We ran PET-OMat-S (machine-learned potential) on MoNi2Zn (P4/mmm) and found that its volume is 13 Å³/atom.